Calculated properties

- Ho3 Tl1 [Pm-3m], (211) facet: r²SCAN surface energy 1.15 J/m^2
- As1 Bi1 Pb1 Zn1 [R3m], (11-20) facet: RPBE surface energy 0.06 J/m^2
- InGaSe3 [P61], (11-20) surface: r²SCAN surface energy 0.34 J/m^2
- Bi1 Se3 Y1 [Pnma]: HSE06+D3 atomic volume 24.9 Å³ per atom
- Nb3Se2 [P-3m1]: rev-vdW-DF2 atomic volume 20.3 Å³ per atom
- Pb16CrTi15O48 [Fm-3m]: GGA-PBEsol crystallographic density Dx 8.40 g cm⁻³, formation energy with respect to competing phases 22 meV atom⁻¹, N(EF) 0.11 per eV per atom
- Ba2TaO5 [Pnma]: r²SCAN incompressibility 83 GPa
- 2H-gallium(II) sulfide: HSE theoretical smallest direct band-gap energy Eg,dir 2.57 eV [experiment: smallest direct gap 3.05 eV (hexagonal)]
- MgNi2Si2 [I4/mmm]: r²SCAN crystallographic density Dx 4.75 g cm⁻³, formation energy with respect to competing phases 52 meV atom⁻¹, cohesive energy Ec 4.47 eV atom⁻¹, N(EF) 0.47 per eV per atom
- WC-type NbN [P-6m2], dilute P solute: r²SCAN ΔH_sol(P on N site) 0.80 eV, solution energy of P on the N site at saturation 2.52 eV, relaxation volume of P on the N site 10.5 Å³
- Fe5 Ni6 Si1 [C2/m]: r²SCAN G-modulus 82 GPa, Young's modulus of elasticity 215 GPa
- O1 Ru1 Zr6 [P-1], (100) facet: r²SCAN work function 3.22 eV
- Cd8 Hg3 Ru1 Se12 [P1]: r²SCAN+rVV10 theoretical E_gap 0.10 eV
- Al6 Lu17 O36 Os1 [P1]: r²SCAN atomic volume 12.2 Å³ per atom
- SrTiGeO5 [P21/c]: r²SCAN+rVV10 incompressibility 120 GPa
- Mo3MnB4 [Pmm2], (001) surface: RPBE adsorption energy of atomic hydrogen at the GGA-RPBE level 0.021 eV, RPBE Ead(CO) -1.38 eV, H adsorption energy minus CO adsorption energy (RPBE) 1.40 eV
- As1 Te1 Zr1 [Immm], V_Te^× defect: r²SCAN+rVV10 change in total supercell magnetisation on introducing a vacancy 0.00 Bohr magnetons
- Al3 Ba3 N5 [P-1], (100) facet: r²SCAN surface energy 0.64 J/m^2
- Li4 Si1 Zn1 [P6/mmm]: r²SCAN incompressibility 41 GPa
- Ni2 S4 Zn1 [Fd-3m]: r²SCAN theoretical E_gap 0.00 eV
- Li1 O3 Re1 [R3c], (01-15) facet: r²SCAN+rVV10 surface energy 1.36 J/m^2
- Dy1 Th2 [P-3m1]: r²SCAN G-modulus 34 GPa, Young's modulus of elasticity 82 GPa
- rubidium tetraperoxomolybdate(VI) (Rb2Mo(O2)4) [P21/c]: G0W0 with spin-orbit coupling theoretical E_gap 4.52 eV
- Ga1 Ir7 [Fm-3m]: r²SCAN lowest energy change on exchanging the positions of two dissimilar atoms 0.30 eV
- aluminum molybdate (Al2Mo3O12) [Pbcn], As_Mo defect: the study of a defect (r²SCAN, against HSE06's band edges, with one trapped carrier's self-interaction removed) mid-gap defect formation energy in the most favourable chemical-potential limit 1.24 eV
- Al1 Cl4 Sb2 Te2 [P-1]: r²SCAN+rVV10 E_f -1.04 eV atom⁻¹
- ordered Hf0.5Ti0.5C [R-3m], F_i defect: r²SCAN change in total magnetic moment of the cell on adding one F atom 0.00 Bohr magnetons
- Ga2 N1 V4 [I41/amd]: r²SCAN+rVV10 theoretical E_gap 0.00 eV
- antiperovskite Er3InN: r²SCAN E_f -1.21 eV atom⁻¹
- Mg1 Sn1 Zr6 [P-6m2]: GGA-PBEsol crystallographic density Dx 6.64 g cm⁻³, formation energy with respect to competing phases 5 meV atom⁻¹, N(EF) 0.49 per eV per atom
- Al1 Fe8 [R-3], (22-43) facet: r²SCAN work function 3.75 eV
- Ir1 Sr1 [Cmcm]: r²SCAN E_f -0.33 eV atom⁻¹